DFT results

Within r2SCAN, the (210) surface of NiPt2 (Pnma) is found to have a WF of 5.23 eV.

Within r2SCAN, AlPd3Ca2 (10-11) (#166) is found to have a WF of 2.76 eV.

Ga3Pt4La2 (021) (#64) was studied in r2SCAN, where its WF equals 4.15 eV.

Within r2SCAN, the (211) face of pentavanadium trisilicide (V5Si3) (#140) is found to have a WF of 4.50 eV.

In3Te2Se2 (0001) (#166) was studied in r2SCAN+rVV10, where its WF equals 5.00 eV.

Within r2SCAN, Rh3LaP (110) (#99) is found to have a WF of 3.91 eV.

Al6Co (111) (#63) (no spin) was studied in r2SCAN+rVV10, where its WF equals 4.21 eV.

Within r2SCAN, the (131) surface of YGe3 (Cmcm) is found to have a WF of 3.90 eV.